Computed values

monoclinic HfO2 (space group P21/c), Sn on Hf's site next to a vacancy of O, on the O site with 3 Hf neighbours at a mean 2.08 Å, net spin 0 μB at charge 0 and 1 μB at charge -1
functional: r2SCAN
mass-weighted displacement ΔQ between charge states 0 and -1: 3.10 amu^½ Å
largest atomic displacement between the 0 and -1 charge states: 0.33 Å

wurtzite GaN, substitutional Cd impurity at the Ga site complexed with a vacancy on the N sublattice, net spin 1 μB at charge +1 and 0 μB at charge 0
functional: HSE06
remark: one charge is never the lowest (negative U)
mass-weighted displacement ΔQ between charge states +1 and 0: 3.45 amu^½ Å
largest atomic displacement between the +1 and 0 charge states: 0.21 Å

4H-SiC, Mo interstitial defect, net spin 3 μB at charge +3 and 2 μB at charge +2
functional: r2SCAN
remark: the spin is unsure
mass-weighted displacement ΔQ between charge states +3 and +2: 0.92 amu^½ Å
largest atomic displacement between the +3 and +2 charge states: 0.07 Å

InGaZnO4 (space group P2/m, no. 10), substitutional Se impurity at the O site, with its cations ordered, on the O site with 1 Ga + 3 In neighbours at a mean 2.15 Å, net spin 1 μB at charge +3 and 0 μB at charge +2, in a metastable form at charge +2
functional: r2SCAN
remark: it has rearranged away from the named sites; one charge is never the lowest (negative U); an unsure charge correction; one charge would lose its carrier to a band
mass-weighted displacement ΔQ between charge states +3 and +2: 7.79 amu^½ Å
largest atomic displacement between the +3 and +2 charge states: 0.68 Å